rhombohedral iron indium fluoride (FeInF6) (#148) by PBEsol+DMFT at 600 K -> magnetic-ion contribution to the states at the poorer edge of that gap 56 %
monoclinic Sr2CoSi2O7 (#15) by PBEsol+DMFT at 600 K -> magnetic-ion contribution to the states at the poorer edge of that gap 69 %
Fe3Si2O8 (P21/c) by PBEsol+DMFT at 600 K -> magnetic-ion contribution to the states at the poorer edge of that gap 26 %
monoclinic lithium ruthenate (#11), double counting: following, bands: r2scan, kelvin: 600 by r2SCAN+DMFT at 600 K -> magnetic-ion contribution to the states at the poorer edge of that gap 0.00 %
Mg2RuO4 (P4122) by PBEsol+DMFT at 600 K -> magnetic-ion contribution to the states at the poorer edge of that gap 0.00 %